Q: What does HSE06 give for a (100)-oriented KLiCrO4 surface [I-4] (13.8 Å film)?
A: The ionization potential is 7.7 eV.

Q: What does r2SCAN+D3(BJ)-ATM give for a 2D slab of Ca2HgBr6 [C2/m] (1 layer)?
A: The ionization potential is 7.5 eV.

Q: What does HSE03 give for a (110)-oriented Ba2AuP surface [Fm-3m] (11.0 Å film)?
A: The ionization potential is 3.1 eV.

Q: What does vdW-DF-cx give for the (101) surface of LaAgF4 [P4/mmm] (13.2 Å film)?
A: The ionization potential is 6.2 eV.

Q: What does HSE06 give for a (11-20)-oriented HgIn4P4S surface [R3m] (6.2 Å film)?
A: The ionization potential is 5.7 eV.

Task: estimate the optB88-vdW result for a 2D slab of HfZrSnSe6 [R3] (1 layer).
Answer: ionization potential 6.1 eV

Task: estimate the PBEsol result for the (100) surface of BaNb2O6 [Pbam] (9.1 Å film).
Answer: ionization potential 5.9 eV

Task: estimate the HSE06 result for the (100) surface of CsAlTe2 [I4/mcm] (13.4 Å film).
Answer: ionization potential 5.7 eV

Task: estimate the r2SCAN result for a (110)-oriented Cs2KRhF6 surface [Fm-3m] (12.7 Å film).
Answer: ionization potential 4.8 eV

Q: What does PBEsol give for a (001) slab of YLF (YLF) (5.3 Å film)?
A: The ionization potential is 8.8 eV.

Q: What does HISS give for a (100)-oriented AlB2N2P surface [I-4m2] (7.4 Å film)?
A: The ionization potential is 5.1 eV.

Q: What does r2SCAN+rVV10 give for a (100)-oriented Ga2BN3 surface [Imm2] (5.9 Å film)?
A: The ionization potential is 5.7 eV.

Q: What does PBEsol give for a (100)-oriented Rb2AgAuH6 surface [I4/mmm] (8.7 Å film)?
A: The ionization potential is 4.5 eV.

Q: What does HSE06 give for a (100)-oriented cesium copper tribromide surface [I4/mmm] (14.6 Å film)?
A: The ionization potential is 6.6 eV.

Task: estimate the r2SCAN result for a (100)-oriented KNa2P surface [Pmmn] (9.8 Å film).
Answer: ionization potential 3.1 eV

Task: estimate the mBEEF result for a (100)-oriented BaMgY2O5 surface [Immm] (5.6 Å film).
Answer: ionization potential 4.1 eV